DFT results

Au₂Ba₂Zn (space group Immm, orthorhombic) / DFT (PBEsol) / volume 28.3 Å³/atom
Ir₅V (space group P4/mmm, tetragonal), cell parameters taken from VPt₅ / MACE-MPA-0 (machine-learned potential) / lowest optical phonon at the zone centre (negative if imaginary) 53.89 cm⁻¹
CsPbTlCl6 (space group P312), +1% biaxial strain in the (11-20) plane / HSE06 hybrid DFT / theoretical smallest direct gap 3.148 eV
MoS₄Zr (space group Cm, monoclinic) / rVV10 / lowest optical phonon at the zone centre (negative if imaginary) 102.0 cm⁻¹
AsCaSn₂ (space group P4/mmm, tetragonal) / DFT (PBEsol) / density of states within about 0.2 eV of the Fermi level 0.493 states/eV per atom
AgI₄Li₂Na (space group I4̄2m, tetragonal) / MACE-MPA-0 (machine-learned potential) / volume 37.4 Å³/atom
Ge₂S₄SbScSe (space group Cm, monoclinic) / r2SCAN meta-GGA / hole mass (harmonic mean over directions) 0.317 m_e / highest zone-centre vibration of the computed cell 314.1 cm⁻¹
Ba2TiMnO6 (space group Fm-3m) / PBEsol+DMFT (remark: not the ground state) / largest lasting moment of a d shell in the paramagnet 2.962 μB / largest instantaneous moment of a d shell 3.169 μB
LaPtSi₃ (space group Fmm2, orthorhombic) / DFT (PBEsol) / volume 18.0 Å³/atom
S₂Zr (space group Fd3̄m, cubic) / PET-OMAD-S (machine-learned potential) / volume 22.6 Å³/atom
O₁₆Ta₃VZn₆ (space group Cm, monoclinic) / AK13 / theoretical band gap 3.59 eV
As₄Mo₂TaW (space group Amm2, orthorhombic), cell parameters taken from TaWMo₂P₄ / WC / density of states within about 0.2 eV of the Fermi level 0.377 states/eV per atom